Crystal & Space group & Case & Functional & D(E) averaged from about 0.4 eV below to about 0.4 eV above EF [states/eV per atom] \\
\hline
Ti₈Nb₂CrSb₅ & C2 & Sn_Sb center (next to 2 Nb and 8 Ti), 1 out of 10 & HSE12 & 0.501 \\